Simulation summary

Zn6SeTe5 in Cm, neutral Zn vacancy (site 3 of 6), 36-atom cell, from the pure elements / DFT-PBEsol / ΔE_f: 2.18 eV
Zn₃Au₃Ca, (0001) film, ~10 Å thick, indexed on the ordered crystal's axes, outermost Ca replaced by Sr / DFT-HSE06 / DOS within ~0.2 eV of E_F: 0.296 states/eV per atom
SnSi8C in Cm / DFT-r2SCAN / average distance between each Si atom and its closest neighbour: 2.251 Å
Sc7NiCl12 in R-3, neutral Sc vacancy (next to 5 Cl and 1 Ni), 40-atom cell, from the pure elements / optPBE-vdW (remark: doubtful: it includes the strain energy of another functional's geometry) / ΔE_f: 1.92 eV
(0 1 0)-oriented Rh₃Mg₂Si surface in Cmmm, #65, 12.7 Å slab / optB88-vdW / DOS within ~0.2 eV of E_F: 0.373 states/eV per atom
La6AlSb2, (10-10) film, about 7 Å thick (on the ordered crystal's own axes), with Lu for the outermost La / DFT-r2SCAN / vacuum work function: 3.13 eV
stannite ZnCu₂GeSe₄ in I4̄2m, #121, Sb dopant on a Ge site (SbGe), site fraction 1/4 / DFT-r2SCAN / calculated energy gap between occupied and unoccupied states: 0.000 eV
Cu₂NiCo₃ in P6̄m2, #187 / DFT-PBEsol / softest optical mode frequency at q = 0 (negative if unstable): 64.73 cm-1